Computed values

formula, symmetry, method, result
NiC₈H₁₂S₄, "P1̄, no. 2", r²SCAN+rVV10, formation enthalpy -0.11 eV/atom
Cs₃NpO₄(OH)₂·3H₂O, "C2/c, no. 15", r2SCAN meta-GGA, Np-site V_zz -63.7 ×10²¹ V/m²; asymmetry parameter of the electric field gradient at Np 0.34
Ru₂SrKO₈, "C2/m, no. 12", r2SCAN meta-GGA, calculated E_g (insulating spin channel) 2.95 eV
Ir₂MnLa₂, "Immm, no. 71", r2SCAN meta-GGA, formation enthalpy -0.66 eV/atom
Cr₂MgSrO₈, "P3̄m1, no. 164", r2SCAN meta-GGA, calculated VBM–CBM gap 2.82 eV
SrMnGa3, I-4m2, r2SCAN meta-GGA, Sr-4d N(E_F) per eV per Sr atom 0.21; Mn-3d N(E_F) per eV per Mn atom 0.25; Ga-4s N(E_F) per eV per Ga atom 0.024; Ga-4p N(E_F) per eV per Ga atom 0.20
gehlenite (C2AS), -, r2SCAN meta-GGA, electron band mass 0.48 mₑ
Cu3(OH)2F4, P21/c, r²SCAN+U, magnetic moment per atom 0.00 Bohr magnetons per atom
rubidium tetrabromopalladate, "P4/mmm, no. 123", r²SCAN+rVV10, minimum palladium–bromine bond distance d_min 2.46 Å; minimum rubidium–bromine bond distance d_min 3.47 Å
VCrP2, Pmc21, r2SCAN meta-GGA, DOS at E_F 0.068 per eV per atom
SnLi₂Se₃, "Cc, no. 9", r²SCAN+rVV10, VB1–VB2 splitting 0.14 eV
PrPd2Ge, Pnma, r2SCAN meta-GGA, ε_2 at 0.5 eV excluding the intraband (Drude) term 46; ε_2 at 0.75 eV excluding the intraband (Drude) term 35; ε_2 at 1 eV excluding the intraband (Drude) term 32; ε_2 at 1.25 eV excluding the intraband (Drude) term 27; ε_2 at 1.5 eV excluding the intraband (Drude) term 26; ε_2 at 2 eV excluding the intraband (Drude) term 22
FrGeF₅, "Imma, no. 74", r²SCAN with spin–orbit coupling, SOC-corrected r2SCAN band gap 6.29 eV
La2Ag3, I4/mmm, r2SCAN meta-GGA, ε_2 at 3 eV excluding the intraband (Drude) term 8.3; ε_2 at 5 eV excluding the intraband (Drude) term 5.5
Ir₃Sr₂Ge₅, "Ibam, no. 72", r2SCAN meta-GGA, formation enthalpy -0.61 eV/atom
Al₅Ir₂La, "Immm, no. 71", r2SCAN meta-GGA, ρλ figure of merit along the worst transport axis 21.5 ×10⁻¹⁶ Ω m²
Nb₄Ti₃Ba₂O₁₈, "P2₁/c, no. 14", r2SCAN meta-GGA, VB1–VB2 splitting 0.00 eV
Ga₂InTi₃, "P4/mmm, no. 123", r2SCAN meta-GGA, reflectivity (450 nm) 46 %; reflectivity (550 nm) 48 %; reflectivity (633 nm) 49 %; reflectivity (650 nm) 49 %
Ag₄CaSb₂, "R3̄m, no. 166", r2SCAN meta-GGA, average Bader volume per Ca atom 15.0 Å^3; average Bader volume per Ag atom 19.6 Å^3; average Bader volume per Sb atom 31.6 Å^3
AuLaBaTe₃, "Pnma, no. 62", r²SCAN+rVV10 shifted to the HSE06 gap, calculated E_onset − E_g 0.52 eV; optical absorption edge at 10 μm⁻¹ (direct transitions only) 2.59 eV; direct absorption coefficient at 589 nm 3.0 per μm; ideal solar conversion efficiency of a 0.5 micron thick PV cell without phonon-assisted absorption 18.2 %
BaP₁₀, "Cmc2₁, no. 36", r2SCAN meta-GGA, K/G 1.43; longitudinal elastic wave velocity (v_l) 4.44 km s⁻¹; transverse wave speed c_T 2.67 km s⁻¹; average sound velocity 2.95 km s⁻¹; T_D 309 K; minimum phonon thermal conductivity 0.67 W m⁻¹ K⁻¹
Mg6Rh5Ag, Cmmm, r2SCAN meta-GGA, spectral extent of optical hyperbolicity 0.00 eV; ⟨ε_2^inter⟩ (800–2500 nm) 27
GaZn₃O₄, "I4̄2m, no. 121", r2SCAN meta-GGA, bulk modulus B_0 142 GPa
InCu₆Mg, "Amm2, no. 38", r2SCAN meta-GGA, "L* value 88; CIELAB a* (+ red, − green) 6; b* 19; CIELAB chroma C* 20"